Calculated properties

MgCd2S2Te in P3m1, P = 3 GPa; DFT (r2SCAN); volume 26.2 Å³ per atom
ordered Mg0.5Cd0.5CoO2 in R3m; HISS (remark: not the ground state); net moment 0.75 μB per atom
Cs2KRhCl6 in Fm-3m; HISS+SOC; calculated band gap 4.27 eV
NaInS2 in P3m1; hybrid DFT (HSE06); calculated band gap 2.81 eV [lab value: NaInS2 (R-3m): band gap = 2.3 eV]